Computed values

Crystal  Symmetry  Case  Functional  Remark  Result
Bi2Sb4Te9  P3m1  Sn substituting for Sb (site 2 of 4), 1 in 12  r²SCAN  doubtful: it includes the strain energy of another functional's geometry  substitution energy -0.07 eV
HfTaGe  No. 129  -  optB88-vdW  doubtful: it includes the strain energy of another functional's geometry  formation energy -0.48 eV/atom
Ga4Al2P4SbAs  No. 65  -  GGA-PBEsol  -  density of states within about 0.4 eV of the Fermi level 0.442 states/eV per atom
MoCrC  No. 156  neutral native Cr interstitial, 27-atom supercell  DFT-LDA  -  density of states within about 0.4 eV of the Fermi level 0.754 states/eV per atom
Mg2AgInS4 (010) surface  No. 8  6.1 Å thick  HSEsol  -  calculated band gap 2.04 eV
Ba3ZrFe2O9  No. 164  substitutional Ca impurity at the Ba site (site 2 of 2), substituted fraction x = 1/9  MS1  -  net spin moment of the cell 24 μB
MnAu2Sn6 (100) surface  No. 71  9.0 Å thick  HSE  -  work function 4.32 eV
Y2CrAgC  P4/mmm  neutral Cr vacancy, 30-atom cell, from the pure elements  PET-OMat-S (machine-learned potential)  -  formation energy 1.87 eV
LaCu7O12  No. 204  substitutional Cd impurity at the Cu site (6-fold site), substituted fraction x = 1/14  GGA-PBEsol  -  density of states within about 0.4 eV of the Fermi level 0.457 states/eV per atom
TiNb2Ru3 (10-10) surface  No. 164  11.4 Å thick  vdW-DF3-opt2  -  density of states within about 0.2 eV of the Fermi level 0.855 states/eV per atom
Ti5Mo (001) surface  No. 2  6.6 Å thick  HSE  doubtful: it includes the strain energy of another functional's geometry  surface energy 2.11 J/m2
Sc5Si2Te2 (100) surface  No. 64  14.2 Å thick  r²SCAN  -  surface energy 0.43 J/m2